Calculated properties

Within r2SCAN+rVV10, As at the Se position (site 1 of 3) in ZrSn3Se8 (space group P2/m, no. 10) (on 1 of 16 sublattice sites) (remark: doubtful: it includes the strain energy of another functional's geometry) is found to have a substitutional energy of 2.3 eV.